{"compound": "AgP15", "space_group": "P-1", "method": "r²SCAN + SOC", "remark": "The undoped crystal's own electrons and holes change the coefficient by 10 μV/K or more up to 10¹⁸ per cm³ at 900 K, and the second set's often at heavier doping and lower temperature too. Those values hang on the gap, and on giving electrons and holes the same relaxation time. r2SCAN usually makes a gap too narrow. HSE06 gives these bands a gap of 1.64 eV", "intrinsic thermopower at 600 K [μV K⁻¹]": 87, "intrinsic thermopower at 900 K [μV K⁻¹]": 81}